Compound & Symmetry & System & Functional & d(Pt–Pt) (most elongated Pt–Pt bond, shear strain γ = 5.2%) [Å] \\
\hline
tetragonal Pt$_2$Si & No. 139 & shear plane (011), shear direction [11$\bar{1}$], remaining stresses zero & r²SCAN & 2.845 \\